Q: What does r²SCAN give for a Ti2GaSb3(112) slab (P-4m2)?
A: The surface energy is 0.9 J/m².

Q: What does r²SCAN give for CoNiPt2 (P4/mmm)?
A: The formation energy is -0.1 eV per atom.

Task: estimate the r2SCAN+rVV10 result for a TiRhCu2(001) slab (P4mm).
Answer: surface energy 2.1 J/m²

Q: What does r²SCAN give for interstitial Cl (Cl_i) in Zr3Ta3N (Fd-3m) (remark: with one N atom pushed out of its site)?
A: The volume that one added Cl atom takes up is 26.2 Å³.

Task: estimate the r²SCAN result for a Fe3Ge(111) slab (Pm-3m).
Answer: adsorption energy of O by r2SCAN -0.822 eV

Q: What does r2SCAN+rVV10 give for a Li2NiOF2(001) slab (I4/mmm)?
A: The semilocal ionisation energy is 4.10 eV and the semilocal electron affinity is 1.80 eV.

Q: What does DD-r2SCANH with spin-orbit coupling give for CdInSbTe (R3m)?
A: The excess of the least direct gap over the band gap by DD-r2SCANH is 0.00 eV.

Q: What does r2SCAN+rVV10 give for a pyrochlore Hg2Ru2O7(210) slab?
A: The surface energy is 1.4 J/m².

Task: estimate the r²SCAN result for ordered TiTa0.5Nb0.5 (Fm-3m).
Answer: density 8.64 g/cm³, energy above competing phases 102 meV/atom, cohesive energy 5.81 eV/atom and states at Fermi level 1.17 per eV per atom

Task: estimate the r2SCAN+rVV10 result for Mg3Pd4Si (I4/mmm).
Answer: bulk modulus 123 GPa

Q: What does r²SCAN give for the (100) surface of TbFe4Al8 (I4/mmm)?
A: The surface energy is 1.6 J/m².

Task: estimate the r²SCAN result for a ScTiN2(100) slab (I41/amd).
Answer: surface energy 1.4 J/m²